Within r2SCAN+rVV10 shifted to the HSE06 gap, KAuUTe3 (Cmcm) is found to have a refractive index n along [100] at λ = 589 nm of 3.50, a RI at 589 nm (along b) of 3.08 and a refractive index along the c axis at 589 nm of 3.68.
PtNiBiO₆ (P4₂nm, #102) was studied in r2SCAN+U shifted to the HSE06 gap, where its ordinary index n_o at 589 nm (E ⊥ c) equals 3.37 and its refractive index along the c axis at 589 nm equals 3.16.
CeLiPO (P4/nmm, #129) was studied in r2SCAN shifted to the HSE06 gap, where its ordinary index n_o at 589 nm (E ⊥ c) equals 2.07 and its refractive index along the c axis at 589 nm equals 2.32.
H₆Si₂O (P2₁2₁2₁, #19) was studied in r2SCAN+rVV10 shifted to the HSE06 gap, where its refractive index n along [100] at λ = 589 nm equals 1.59, its RI at 589 nm (along b) equals 1.60 and its refractive index along the c axis at 589 nm equals 1.59.
Within r2SCAN shifted to the HSE06 gap, P-phase NbNaO₃ (Pbcm, #57) is found to have a refractive index n along [100] at λ = 589 nm of 2.24, a RI at 589 nm (along b) of 2.18 and a refractive index along the c axis at 589 nm of 2.25.
Within r2SCAN shifted to the HSE06 gap, PuCa₂NaO₆ (P2₁/c, #14) is found to have a n at 589 nm along the indicatrix axis 10° from the crystallographic c axis of 2.13, a RI at 589 nm (along b) of 2.14 and a refractive index n for 589 nm light polarised nearly normal to the b–c plane of 2.18.
Within r2SCAN shifted to the HSE06 gap, Bi₂GdO₄F (P4/mmm, #123) is found to have an ordinary index n_o at 589 nm (E ⊥ c) of 2.20 and a refractive index along the c axis at 589 nm of 2.25.
ScFeCsTe₃ (P2₁/m, #11) was studied in r2SCAN+rVV10 shifted to the HSE06 gap, where its index of refraction at 27° to the a-axis for a wavelength of 589 nm equals 2.60, its RI at 589 nm (along b) equals 2.80 and its n at 589 nm along the indicatrix axis 51° from the crystallographic c axis equals 3.23.
PaEuSr₂O₆ (C2/m, #12) was studied in r2SCAN shifted to the HSE06 gap, where its refractive index at 589 nm normal to the bc plane equals 1.88, its RI at 589 nm (along b) equals 1.91 and its refractive index along the c axis at 589 nm equals 1.93.
Within r2SCAN shifted to the HSE06 gap, Ce₃LiS₆ (Cmc2₁, #36) is found to have a refractive index n along [100] at λ = 589 nm of 3.11, a RI at 589 nm (along b) of 3.27 and a refractive index along the c axis at 589 nm of 3.01.
VMn₂Na₂Se₄ (C2/m, #12) was studied in r2SCAN shifted to the HSE06 gap, where its refractive index n for 589 nm light polarised normal to (001) equals 2.43, its RI at 589 nm (along b) equals 2.60 and its refractive index n along [100] at λ = 589 nm equals 2.75.
Within r2SCAN+rVV10 shifted to the HSE06 gap, C₁₆H₁₄N₂O₁₀ (P-1, #2) is found to have a 589 nm refractive index along an indicatrix axis inclined at 28° to b of 1.55, a n at 589 nm along the indicatrix axis 15° from the crystallographic c axis of 1.87 and an index of refraction at 41° to the a-axis for a wavelength of 589 nm of 2.17.